SnLa2TiO6 [P21/c]; HSE06; heat of formation -2.9 eV/atom
ZnTi3N [#221]; r2SCAN; atomic volume 14 Å³/atom
antiperovskite SnBa3O [#221]; r²SCAN+SOC (remark: doubtful: the gap is so narrow that the bands may be crossed or inverted); theoretical min. direct gap 0.098 eV
BaSrB2Se5 [P1]; MACE-MPA-0 (machine-learned potential); lowest ω_opt(Γ) (< 0 if imaginary) 42.97 1/cm